DFT results

B3PW91 run on CaS₃SrZn [Cmcm] finished: onset of strong absorption (10 per μm) = 5.053 eV, reflectance at 589 nm = 14.10 %, refractive index at 589 nm = 2.203, extinction coefficient at 589 nm = 0.000, refractive index at 193 nm = 2.973, extinction coefficient at 193 nm = 1.489
DFT (LDA) run on BeO [P42/mnm] finished: onset of strong absorption (10 per μm) = 8.001 eV, reflectance at 589 nm = 7.297 %, refractive index at 589 nm = 1.740, extinction coefficient at 589 nm = 0.000, refractive index at 193 nm = 1.923, extinction coefficient at 193 nm = 0.000; vs observed: BeO (bromellite (wurtzite type), P63mc): refractive index = 1.719 (at 589 nm)
DFT (r2SCAN) run on FrLi₃S₂ [P3̄m1] finished: onset of strong absorption (10 per μm) = 3.843 eV, reflectance at 589 nm = 8.919 %, refractive index at 589 nm = 1.852, extinction coefficient at 589 nm = 0.000, refractive index at 193 nm = 1.540, extinction coefficient at 193 nm = 0.389
DFT (r2SCAN) run on Al₃As₂P [I4̄m2], neutral Hᵢ center, 30 atoms/cell finished: onset of strong absorption (10 per μm) = 3.368 eV, reflectance at 589 nm = 24.96 %, refractive index at 589 nm = 2.983, extinction coefficient at 589 nm = 0.194, refractive index at 193 nm = 1.543, extinction coefficient at 193 nm = 2.828
DFT (PBEsol) run on ThTlAuSeS2 [Cmcm] finished: onset of strong absorption (10 per μm) = 2.126 eV, reflectance at 589 nm = 37.36 %, refractive index at 589 nm = 4.099, extinction coefficient at 589 nm = 0.417, refractive index at 193 nm = 1.856, extinction coefficient at 193 nm = 1.799
DFT (PBEsol) run on CaMg₂O₈V₂ [R3m] finished: onset of strong absorption (10 per μm) = 3.495 eV, reflectance at 589 nm = 16.34 %, refractive index at 589 nm = 2.357, extinction coefficient at 589 nm = 0.000, refractive index at 193 nm = 2.053, extinction coefficient at 193 nm = 1.038
DFT (r2SCAN) run on HfO₂ [Pca2₁] finished: onset of strong absorption (10 per μm) = 5.592 eV, reflectance at 589 nm = 13.88 %, refractive index at 589 nm = 2.187, extinction coefficient at 589 nm = 0.000, refractive index at 193 nm = 2.733, extinction coefficient at 193 nm = 0.698; vs observed: HfO2 (phase not stated): refractive index = 2.122 (at 589 nm)
DFT (r2SCAN) run on HfLi₄Na₄O₈Sn [P1̄] finished: onset of strong absorption (10 per μm) = 4.607 eV, reflectance at 589 nm = 7.994 %, refractive index at 589 nm = 1.788, extinction coefficient at 589 nm = 0.000, refractive index at 193 nm = 1.989, extinction coefficient at 193 nm = 0.429
M05-2X run on OSSn [P2₁3] finished: onset of strong absorption (10 per μm) = 4.021 eV, reflectance at 589 nm = 17.83 %, refractive index at 589 nm = 2.462, refractive index at 193 nm = 3.424, extinction coefficient at 193 nm = 0.909
TASK run on Ba4SnS5 [I4/m] finished: onset of strong absorption (10 per μm) = 2.344 eV, refractive index at 589 nm = 2.548, refractive index at 193 nm = 1.651, extinction coefficient at 193 nm = 0.672
PBE0 run on Al₆As₅N [P31m] finished: onset of strong absorption (10 per μm) = 3.998 eV, reflectance at 589 nm = 23.60 %, refractive index at 589 nm = 2.890, extinction coefficient at 589 nm = 0.000, refractive index at 193 nm = 2.479, extinction coefficient at 193 nm = 2.909
DFT (PBEsol) run on CuLaS₃Sr [Cmcm] finished: onset of strong absorption (10 per μm) = 2.788 eV, reflectance at 589 nm = 26.20 %, refractive index at 589 nm = 3.090, extinction coefficient at 589 nm = 0.146, refractive index at 193 nm = 2.191, extinction coefficient at 193 nm = 1.719